{"formula": "half-Heusler NiSbY", "case": "on the r2SCAN structure", "xc": "LC-ωPBE", "computed least direct gap [eV]": 5.06}